Computed values

(OF2)(PF5) (space group Pmn21) by BSE on r²SCAN => linear dichroism of the O K edge 23.31 Mb, depth of the O K edge's first peak under the conduction band by the Bethe-Salpeter equation 8.8 eV
OF2 (space group Aea2) by BSE on r²SCAN => linear dichroism of the O K edge 18.20 Mb, depth of the O K edge's first peak under the conduction band by the Bethe-Salpeter equation 8.6 eV
VOF3 (space group P-421m) by BSE on r²SCAN => linear dichroism of the O K edge 6.84 Mb, depth of the O K edge's first peak under the conduction band by the Bethe-Salpeter equation 4.5 eV
(NO)F·3HF (space group Cc) by BSE on r²SCAN => linear dichroism of the O K edge 11.64 Mb, depth of the O K edge's first peak under the conduction band by the Bethe-Salpeter equation 7.4 eV
Y(O2)F (space group P-6m2) by BSE on r²SCAN => linear dichroism of the O K edge 18.71 Mb, depth of the O K edge's first peak under the conduction band by the Bethe-Salpeter equation 4.5 eV
Cs(OF2)(PF6) (space group P-1) by BSE on r²SCAN => linear dichroism of the O K edge 24.29 Mb, depth of the O K edge's first peak under the conduction band by the Bethe-Salpeter equation 9.1 eV
CuGaOS (space group P21/c) by BSE on r²SCAN => linear dichroism of the O K edge 1.93 Mb, depth of the O K edge's first peak under the conduction band by the Bethe-Salpeter equation -1.3 eV
Sr8Bi4OF2 (space group I4/mmm) by BSE on r²SCAN => linear dichroism of the O K edge 4.32 Mb, depth of the O K edge's first peak under the conduction band by the Bethe-Salpeter equation -0.6 eV
RuONCl3 (space group Cmcm) by BSE on r²SCAN => linear dichroism of the O K edge 10.24 Mb, depth of the O K edge's first peak under the conduction band by the Bethe-Salpeter equation 3.2 eV
Hf7SiO16 (space group P1) by BSE on r²SCAN => linear dichroism of the O K edge 3.18 Mb, depth of the O K edge's first peak under the conduction band by the Bethe-Salpeter equation 0.9 eV
(NO)(PF6) (space group P21) by BSE on r²SCAN => linear dichroism of the O K edge 11.81 Mb, depth of the O K edge's first peak under the conduction band by the Bethe-Salpeter equation 8.0 eV
CsNaY2In(O2)F9 (space group Amm2) by BSE on r²SCAN => linear dichroism of the O K edge 18.14 Mb, depth of the O K edge's first peak under the conduction band by the Bethe-Salpeter equation 5.9 eV